{"formula": "C14H11NO", "sg": "P-1", "xc": "r2SCAN+rVV10", "mean electron mass [electron masses]": 3.50}
{"formula": "SrCa2ZnF8", "sg": "P2/m", "xc": "r²SCAN", "mean electron mass [electron masses]": 0.63}
{"formula": "AgCoScF6", "sg": "P-31c", "xc": "r2SCAN+U", "mean electron mass [electron masses]": 0.85}
{"formula": "RbAg2CuSe2", "sg": "Pnnm", "xc": "r2SCAN+rVV10", "mean electron mass [electron masses]": 0.70}
{"formula": "SrSF", "sg": "Cmce", "xc": "r²SCAN", "mean electron mass [electron masses]": 0.72}
{"formula": "C7H11KO9S", "sg": "P-1", "xc": "r2SCAN+rVV10", "mean electron mass [electron masses]": 31.00}
{"formula": "Rb2Bi2Ga2O7", "sg": "P-3m1", "xc": "r²SCAN", "mean electron mass [electron masses]": 0.81}
{"formula": "C7H7BN2O", "sg": "P2_1/c", "xc": "r2SCAN+rVV10", "mean electron mass [electron masses]": 7.90}
{"formula": "KPuS2", "sg": "R-3m", "xc": "r2SCAN+rVV10", "mean electron mass [electron masses]": 11.00}
{"formula": "RbFe(SeO4)2", "sg": "P321", "xc": "r2SCAN+U", "mean electron mass [electron masses]": 40.00}
{"formula": "BiInTeO6", "sg": "P-31c", "xc": "r²SCAN", "mean electron mass [electron masses]": 0.52}
{"formula": "Tl2AgCaCl5", "sg": "Cmc2_1", "xc": "r2SCAN+rVV10", "mean electron mass [electron masses]": 0.69}
{"formula": "RbZnRuCl6", "sg": "P312", "xc": "r2SCAN+rVV10", "mean electron mass [electron masses]": 20.00}
{"formula": "C11H11N3O2S", "sg": "P-1", "xc": "r2SCAN+rVV10", "mean electron mass [electron masses]": 4.60}
{"formula": "BaIr4In2Sn4", "sg": "I-42m", "xc": "r²SCAN", "mean electron mass [electron masses]": 0.69}
{"formula": "K2MgGeTe4", "sg": "I-42m", "xc": "r2SCAN+rVV10", "mean electron mass [electron masses]": 0.38}
{"formula": "K2PbSnTe4", "sg": "I-42m", "xc": "r2SCAN+rVV10", "mean electron mass [electron masses]": 0.36}
{"formula": "Ba2AuAs", "sg": "Fm-3m", "xc": "r2SCAN+rVV10", "mean electron mass [electron masses]": 0.17}
{"formula": "alpha-CsHF2", "xc": "r²SCAN", "mean electron mass [electron masses]": 0.53}
{"formula": "CsNa3Pa4O12", "sg": "Im-3", "xc": "r²SCAN", "mean electron mass [electron masses]": 6.40}
{"formula": "PbMgZnF6", "sg": "P-31c", "xc": "r²SCAN", "mean electron mass [electron masses]": 0.64}
{"formula": "Cu2MnSiTe4", "sg": "I-42m", "xc": "r2SCAN+rVV10", "mean electron mass [electron masses]": 1.60}
{"formula": "Rb2Li2TeSe", "sg": "P4mm", "xc": "r2SCAN+rVV10", "mean electron mass [electron masses]": 0.29}
{"formula": "FrYS2", "sg": "R-3m", "xc": "r2SCAN+rVV10", "mean electron mass [electron masses]": 0.47}
{"formula": "Li2EuSiO4", "sg": "P3_121", "xc": "r²SCAN", "mean electron mass [electron masses]": 0.67}
{"formula": "SbOF", "sg": "P2_1/c", "xc": "r2SCAN+rVV10", "mean electron mass [electron masses]": 0.84}
{"formula": "Na2InAlS4", "sg": "I-4", "xc": "r2SCAN+rVV10", "mean electron mass [electron masses]": 0.35}
{"formula": "Cs3AlAs2", "sg": "P2_1/c", "xc": "r2SCAN+rVV10", "mean electron mass [electron masses]": 0.32}
{"formula": "BaTaF7", "sg": "Pa-3", "xc": "r²SCAN", "mean electron mass [electron masses]": 34.00}
{"formula": "KSrMnCl6", "sg": "C2/c", "xc": "r2SCAN+U+rVV10", "mean electron mass [electron masses]": 24.00}
{"formula": "C13H16N2O6S", "sg": "P1", "xc": "r2SCAN+rVV10", "mean electron mass [electron masses]": 11.00}
{"formula": "Sr7SiN6", "sg": "Pbcn", "xc": "r²SCAN", "mean electron mass [electron masses]": 0.38}